Calculated properties

Crystal, System, Theory, Result
neutral Ar atom interacting with a neutral Br atom in vacuum, "lowest-energy state found, μ > 0 for Br(δ+) polarity", scalar-relativistic r²SCAN, dipole moment function μ(R) at R = 0.2 Å -0.96 D; dipole moment function μ(R) at R = 0.25 Å -1.37 D; dipole moment function μ(R) at R = 0.3 Å -2.77 D; dipole moment function μ(R) at R = 0.35 Å -3.23 D; dipole moment function μ(R) at R = 0.4 Å -3.45 D; dipole moment function μ(R) at R = 0.45 Å -3.85 D
neutral Kr atom interacting with a neutral Mo atom in vacuum, "lowest-energy state found, μ > 0 for Mo(δ+) polarity", scalar-relativistic r²SCAN, dipole moment function μ(R) at R = 2.2 Å -3.80 D; dipole moment function μ(R) at R = 2.4 Å -3.24 D; dipole moment function μ(R) at R = 2.6 Å -2.65 D; dipole moment function μ(R) at R = 2.8 Å -2.09 D; dipole moment function μ(R) at R = 3 Å -1.59 D; dipole moment function μ(R) at R = 3.25 Å -1.08 D
gaseous InBr, -, PBE0-D3(BJ), dipole moment μ 3.50 D; E_HOMO -7.09 eV; computed HOMO–LUMO gap 5.20 eV; zero-point vibrational energy 1.3 kJ mol⁻¹; standard entropy S° at 298 K 260 J/(mol K); harmonic wavenumber of the most intense infrared absorption 217 cm⁻¹
gaseous SnMe3(hfac), hfac: hexafluoroacetylacetonato, PBE0-D3(BJ), dipole moment μ 3.20 D; E_HOMO -7.63 eV; computed HOMO–LUMO gap 5.23 eV; zero-point vibrational energy 459.9 kJ mol⁻¹; standard entropy S° at 298 K 640 J/(mol K); harmonic wavenumber of the most intense infrared absorption 1287 cm⁻¹
gaseous [BEtCl2]2, -, PBE0-D3(BJ), dipole moment μ 0.01 D; E_HOMO -8.83 eV; computed HOMO–LUMO gap 7.47 eV; zero-point vibrational energy 379.4 kJ mol⁻¹; standard entropy S° at 298 K 513 J/(mol K); harmonic wavenumber of the most intense infrared absorption 915 cm⁻¹
gaseous Ga(MeCp), name: (methylcyclopentadienyl)gallium, ωB97M-V without VV10//ωB97X-D3(BJ), molecular dipole moment 0.35 D
gaseous HfF(NMe2)3, -, PBE0-D3(BJ), dipole moment μ 1.97 D; E_HOMO -6.16 eV; computed HOMO–LUMO gap 5.82 eV; zero-point vibrational energy 645.1 kJ mol⁻¹; standard entropy S° at 298 K 557 J/(mol K); harmonic wavenumber of the most intense infrared absorption 2972 cm⁻¹
gaseous TaCl5(thf), thf: tetrahydrofuran, PBE0-D3(BJ), dipole moment μ 6.20 D; E_HOMO -8.30 eV; computed HOMO–LUMO gap 5.18 eV; zero-point vibrational energy 331.8 kJ mol⁻¹; standard entropy S° at 298 K 520 J/(mol K); harmonic wavenumber of the most intense infrared absorption 352 cm⁻¹
gaseous SiMe, -, PBE0-D3(BJ), dipole moment μ 1.25 D; E_HOMO -4.88 eV; computed HOMO–LUMO gap 2.26 eV; zero-point vibrational energy 89.5 kJ mol⁻¹; standard entropy S° at 298 K 248 J/(mol K); harmonic wavenumber of the most intense infrared absorption 686 cm⁻¹
gaseous Pb(OtBu)4, -, PBE0-D3(BJ), dipole moment μ 0.03 D; E_HOMO -7.41 eV; computed HOMO–LUMO gap 4.85 eV; zero-point vibrational energy 1315.2 kJ mol⁻¹; standard entropy S° at 298 K 770 J/(mol K); harmonic wavenumber of the most intense infrared absorption 1208 cm⁻¹
an isolated pair of neutral Hf and W atoms, "lowest electronic state found, positive if the W end is positive", scalar-relativistic r²SCAN, dipole moment function μ(R) at R = 0.4 Å -2.20 D; dipole moment function μ(R) at R = 0.45 Å 0.95 D; dipole moment function μ(R) at R = 0.5 Å -0.44 D; dipole moment function μ(R) at R = 0.6 Å 0.45 D; dipole moment function μ(R) at R = 0.7 Å 0.32 D; dipole moment function μ(R) at R = 0.8 Å 0.13 D
neutral Li atom interacting with a neutral Cd atom in vacuum, "lowest-energy state found, μ > 0 for Cd(δ+) polarity", scalar-relativistic r²SCAN, dipole moment function μ(R) at R = 2.4 Å -0.81 D; dipole moment function μ(R) at R = 2.6 Å -0.96 D